We ran EAM (force field) on TaAg5 in P-62m (remark: without LO-TO splitting) and found that its maximum zone-center phonon frequency (no LO-TO splitting) is 168 cm^-1. When C16H12N8Te2 in P-1 is calculated with r2SCAN+D3(BJ) (remark: without LO-TO splitting), the maximum zone-center phonon frequency (no LO-TO splitting) is 3222 cm^-1. When Ge2Si9C5 in R3m is calculated with PET-OMAD-S (machine-learned potential) (remark: without LO-TO splitting), the maximum zone-center phonon frequency (no LO-TO splitting) is 915 cm^-1. When RbIn2TiCl6 in R3 is calculated with PET-OMat-S (machine-learned potential) (remark: without LO-TO splitting), the maximum zone-center phonon frequency (no LO-TO splitting) is 262 cm^-1.